DFT results

Q: What does HSE06 (relaxed in HSE06) give for interstitial O in amorphous In-Ga-Zn oxide (In:Ga:Zn = 4:1:1) (at a site where it rests at charge 0 as a peroxide ion, with O bonded to In at 2.16 Å, In at 2.18 Å, and O bonded to Zn at 2.07 Å, In at 2.32 Å, In at 2.40 Å, Fermi level at the conduction band minimum, against ½O2) (remark: a learned potential made the glass; not checked against measurements, and a related check on crystals missed; one site in one model)?
A: The formation energy (charge 0) is 0.72 eV, the formation energy (charge -1) is 0.20 eV and the formation energy (charge -2) is -1.18 eV.

Task: estimate the rev-vdW-DF2 result for an ordered monolayer of the carboxylic acid C19H38O2 (R-COOH → RCOO* + H*, R = octadecyl, H* on a surface anion) on clean (0001) facet of α-phase Al2O3 (2.56 molecules per nm², 1 per cell) (remark: not checked against measurements; a surface atom has sunk, which raises the work function, and another form may be as low).
Answer: reaction energy per molecule (from the uncoated surface and the gas, negative if favourable) -3.45 eV and reaction energy per area (from the uncoated surface and the gas, negative if favourable) -8.8 eV/nm²

Task: estimate the r²SCAN+rVV10 result for the etch step (*Ge)2(*GeCl)SiCl + Cl(g) → (*Ge)2SiCl2 + *GeCl• (Cl• breaking the Si-Ge dimer bond, from the Si side; Ge in place of three of the site's Si neighbours) on Si(100)-(2×1), with one Cl on each dimer atom (1.18 nm² cell) (remark: a structure isn't fully relaxed; its electronic state is in doubt; other bonds change too; the etchant has already bound at the start; the saddle may be that of another motion).
Answer: zero-point correction to the activation barrier (from an intermediate) -0.02 eV

Task: estimate the PW6B95-D3(BJ)//ωB97X-D3(BJ) result for the homogeneous gas reaction SiH(CH3)3 + SiH2 → CH3SiH2SiH(CH3)CH3 (bond insertion) (remark: the same calculation in ωB97M-V missed its lab check on activation energies).
Answer: activation enthalpy at 298 K (from separated reactants, singlet path) 25.5 kJ/mol

Q: What does rev-vdW-DF2 give for NH2/IrSi(011), Si-terminated (axes b < a < c) (1.57 nm² cell) (remark: not checked against measurements)?
A: The mean formation energy per adsorbate (0.6 per nm², against NH3(g) and H2(g)) is -0.93 eV, the mean formation energy per adsorbate (2.5 per nm², against NH3(g) and H2(g)) is -0.88 eV and the mean formation energy per adsorbate (5.1 per nm², against NH3(g) and H2(g)) is -0.87 eV.

Q: What does scalar-relativistic PBE0 give for the scandium–rubidium neutral-atom pair in isolation (lowest electronic state found, relative to the separate atoms) (remark: not checked against measurements)?
A: The interaction energy (1.2 Å apart) is 64.37 eV, the interaction energy (1.3 Å apart) is 44.79 eV, the interaction energy (1.4 Å apart) is 31.42 eV, the interaction energy (1.5 Å apart) is 22.12 eV, the interaction energy (1.6 Å apart) is 15.57 eV and the interaction energy (1.8 Å apart) is 7.740 eV.

Q: What does ωB97M-V without VV10//ωB97X-D3(BJ) give for gaseous NbOF2 (name: difluorooxoniobium) (remark: not checked against measurements)?
A: The mean static electronic polarizability is 6.25 Å³.

Task: estimate the RPBE-D3//r²SCAN+rVV10 result for C2H4 adsorbate on a free graphene layer (coverage 0.77 per nm², intact).
Answer: adsorption energy (negative if bound) -0.19 eV

Task: estimate the PBE0-D3(BJ) result for the gas-phase reaction BCl2(OSiMe3) → BCl2 + OSiMe3 (remark: not checked against measurements).
Answer: bond dissociation enthalpy at 298 K 610.2 kJ/mol and reaction entropy at 298 K and 1 bar 188 J/(mol K)

Q: What does HSE give for a near-interface Ga vacancy with added H in an amorphous Al2O3/amorphous InGaZnO4 stack (2.2 Å into the amorphous InGaZnO4 from interface 1) (remark: one site in one model; the passivant doesn't stay bonded at the defect; its depth differs with its charge; this method missed its lab check)?
A: The isotropic O-17 hyperfine coupling of the atom with the most spin (charge state +3) is -27.7 MHz.

Q: What does LAK on r²SCAN geometries give for a Zn atom (bonded to 4 O; 3.84 Å from the defect) at an O vacancy holding one H (charge +1; as H on metal; the missing O was bonded to 2 Ga and 1 Zn; nearest metals Ga at 1.8 Å, Zn at 1.9 Å, Ga at 2.6 Å, Ga at 2.7 Å and Ga at 3.7 Å) in a-InGaZnO (In:Ga:Zn = 2:1:1) (remark: such values missed their lab check; a learned potential made the glass)?
A: The quadrupole coupling C_Q of ⁶⁷Zn is 31.9 MHz.

Q: What does r²SCAN+rVV10 give for adsorption structure of WF6 on bare, non-hydroxylated β-Ga2O3(010) (coverage 0.73 per nm², intact) (remark: not checked against measurements; the surface is metastable, as it has a lower form; at best metastable, as a reacted form is lower in r2SCAN+rVV10; a bond of the surface opens)?
A: The adsorption energy (negative if bound) is -2.76 eV.

Task: estimate the scalar-relativistic Hartree-Fock result for the iridium–gold neutral-atom pair in isolation (lowest electronic state found, relative to the separate atoms) (remark: not checked against measurements; lacks spin-orbit coupling, which matters here).
Answer: interaction energy (1.2 Å apart) 133.8 eV, interaction energy (1.3 Å apart) 87.19 eV, interaction energy (1.4 Å apart) 57.12 eV, interaction energy (1.5 Å apart) 37.65 eV, interaction energy (1.6 Å apart) 24.76 eV and interaction energy (1.8 Å apart) 10.30 eV

Q: What does ωB97M-V//ωB97X-D3(BJ) give for C2H5Br → CH2Br + CH3 (gas phase) (parent molecule: bromoethane) (remark: not checked against measurements)?
A: The bond dissociation energy at 0 K is 3.83 eV.

Q: What does HSE06//r²SCAN+rVV10 give for the reaction HCl(g) → HCl(surface, split or whole) on initially bare monoclinic ZrO2(-111), after adsorbing 6.8 HCl per nm² (1.33 nm² cell) (remark: not checked against measurements; a rebuilt layer, which a real surface needn't reach)?
A: The mean reaction energy (from zero up to this coverage) is -1.21 eV and the mean reaction energy (from 5.3 per nm² up to this coverage) is -0.51 eV.

Q: What does ωB97M-V//ωB97X-D3(BJ) give for the gas-phase dissociation Mo(NtBu)2(NMe2) → Mo(NtBu)2 + NMe2 (remark: not checked against measurements; a ground state's spin is unsure)?
A: The bond dissociation energy at 0 K is 3.62 eV.

Task: estimate the RPBE//rev-vdW-DF2 result for the reaction Ti(CH3CH(CH3)O)2(NH3)* → Ti(CH3CH(CH3)O)(NH3)* + CH3CH(CH3)O* on N/Ti-terminated TiN(100) (remark: this method puts whole depositions too far uphill).
Answer: reaction energy (each species adsorbed separately) 1.27 eV

Q: What does rev-vdW-DF2//r²SCAN+rVV10 give for the reaction AlMe3 → AlMe2* + Me* (AlMe3 = trimethylaluminium) on Mo(110) (clean surface) (1.12 nm² cell) (remark: not checked against measurements)?
A: The reaction energy (from the separated reactants to the adsorbed products) is -2.39 eV.

Task: estimate the r²SCAN result for an O atom (bonded to 1 In, 2 Ga and 1 Zn; 3.26 Å from the defect) at an O vacancy (charge 0; the missing O was bonded to 3 In; nearest metals In at 1.9 Å, In at 2.0 Å, In at 2.1 Å, Zn at 2.9 Å and Ga at 3.4 Å) in amorphous phase of InGaZnO4 (3 K/ps quench) (remark: such values missed their lab check; a learned potential made the glass).
Answer: quadrupole coupling C_Q of ¹⁷O 1.61 MHz and field-gradient asymmetry η 0.83

Q: What does PBE0-D3(BJ)//ωB97X-D3(BJ) give for the gas-phase dissociative ionization e⁻ + Se(SH) → Se⁺ + SH + 2 e⁻ (remark: not checked against measurements)?
A: The thermochemical threshold energy at 0 K is 12.56 eV.

Task: estimate the HSE06 on r²SCAN geometries result for an H atom (neighbours Ga at 1.55 Å (which has 3 O); nearest O at 2.81 and 2.82 Å) at an O vacancy holding two H (charge +1; as two H on metals; the missing O was bonded to 1 In and 2 Ga; nearest metals Ga at 1.8 Å, In at 2.4 Å, In at 3.1 Å, Ga at 3.3 Å and Ga at 3.4 Å) in amorphous In-Ga oxide (In:Ga = 1:2) (remark: a learned potential made the glass; this form is never the stable one in HSE06).
Answer: net s spin on the atom (in its PAW sphere) 0.005 electrons

Task: estimate the r²SCAN+rVV10 result for a C atom (in C2H4O2; bonded to 3 H and C) of reacted acetic acid (inserted into a surface Ge-Si bond) on Si0.5Ge0.5(100) surface with OH bound to the Si atom and H to the Ge atom of each dimer, on alternating sides of the row (coverage 0.82 per nm²) (remark: one random arrangement of the alloy; other products may be lower).
Answer: shortest bond length C-H 1.09 Å, longest bond length C-H 1.10 Å, bond length C-C 1.51 Å and height above the adsorbate-free surface's top heavy atom 1.3 Å

Task: estimate the GGA-PBEsol result for Nb5Si3B in No. 193 (r2SCAN structure).
Answer: mean Fermi velocity 3.86 ×10⁵ m/s

Q: What does B2GP-PLYP-D3(BJ)//ωB97X-D3(BJ) give for the gas-phase dissociative electron attachment e⁻ + SbH(NHMe)2 → SbH(NHMe) + NHMe⁻ (remark: not checked against measurements)?
A: The thermochemical threshold energy at 0 K is 2.08 eV.